DFT results

Cu2O(100) with 5.6 bridging OH/nm² (model of native copper oxide), reaction Ru(EtCp)2 → C14H17Ru* + H* (by C-H scission, and then H2O leaves to the gas, taking the surface's OH with it; Ru(EtCp)2 = bis(ethylcyclopentadienyl)ruthenium), surface cell area 1.43 nm² by r²SCAN+rVV10 => dTS(H–O) of the bond formed in the reaction 1.30 Å, dTS(C–Cu) of the bond formed in the reaction 1.96 Å, dTS(C–H) of the bond cleaved in the reaction 1.35 Å, lower limit of the transition-state imaginary frequency 996 cm⁻¹, zero-point energy correction to the transition-state energy relative to the separated reactants -0.17 eV
HF attack on a SiH3-SnH3 cluster representing SiGeSn with Si–Sn bond rupture in aqueous medium, 1 M etchant, 3 more waters treated explicitly, associative channel by DLPNO-CCSD(T)/CBS//B3LYP-D4 plus ωB97M-V/SMD solvation (remark: this method missed its lab check) => ΔG of the reactant complex vs. separated reactants (25 °C) 32.9 kJ/mol, ΔG(separated reactants → TS1) for Si-F formation with 2 H transfers at 25 °C 76.3 kJ/mol, ΔG for forming the first intermediate, an adduct, from the separate reactants at 25 °C 74.4 kJ/mol, relative free energy of the bond-cleaved second intermediate bearing a new group on its center (25 °C, sum of isolated reactants set to zero) 71.5 kJ/mol, TS3 Gibbs energy vs. free reactants (2 H transfers, 25 °C) 75.3 kJ/mol, ΔG of the product complex vs. separated reactants (25 °C) -33.0 kJ/mol
otherwise H-covered Si(001) with a (2×1) reconstruction, reaction H2O(g) → OH* + H* (dissociative adsorption) at the two atoms of one dimer (bare Ge and bare Ge), 2.36 nm² supercell by ωB97M-V//r²SCAN+rVV10 with a CCSD(T) cluster correction (remark: not checked against measurements) => adsorption energy before reaction (negative if bound) -0.56 eV, reaction energy with the separated reactants as the zero of energy, to the product -1.49 eV
amorphous In-Ga-Zn-O (In:Ga:Zn = 5:1:6), Zn atom (bonded to 4 O; 2.94 Å from the defect) at interstitial H (charge -1; as a hydroxyl; nearest metals Zn at 2.4 Å, Zn at 2.5 Å, In at 2.5 Å, Zn at 2.5 Å and In at 2.9 Å) by HSE06 on r²SCAN geometries (remark: such values missed their lab check; a learned potential made the glass; metals trap two of the electrons, and in HSE06 such forms are almost never as stable as charge +1; includes a lasting rearrangement of the glass) => ⁶⁷Zn quadrupolar coupling constant C_Q 23.7 MHz
one Ni atom on suspended single-layer 1H-MoSe2 containing one Mo vacancy, at the top of the penetration barrier by r²SCAN+rVV10 => perpendicular distance from the mid-plane of the sheet 0.00 Å, Bader charge of Ni 0.41 e, Ni magnetic moment (Hirshfeld) 0.00 Bohr magnetons, total spin moment M_tot 0 Bohr magnetons, closest Ni–Se distance 2.32 Å, closest Ni–Mo distance 2.84 Å
gas-phase DEA channel In(SiH3)2 + e⁻ → In(SiH3) + SiH3⁻ by B2GP-PLYP-D3(BJ)//ωB97X-D3(BJ) (remark: not checked against measurements) => thermochemical onset at 0 K -0.01 eV
diamond cubic silicon, pair made of an interstitial H atom and a substitutional Au impurity, spin state with total moment 1 μB for defect charge +1 and 2 μB for defect charge 0 by r²SCAN (remark: the spin is unsure) => mass-weighted structural difference ΔQ = (Σ mi ΔR_i²)^½ between charge states +1 and 0 1.09 amu^½ Å, largest atomic displacement between the +1 and 0 charge states 0.06 Å
wurtzite GaN doped with 33.3% Gd on the cation sites, (0001)-oriented film at +1% biaxial strain, single Ga32Gd16N48 special quasirandom structure, monodomain by r²SCAN+rVV10 => clamped-ion piezoelectric coefficient e33 -0.82 C/m², internal-relaxation part of the piezoelectric stress coefficient e33 2.59 C/m², frozen-ion elastic constant C33 328 GPa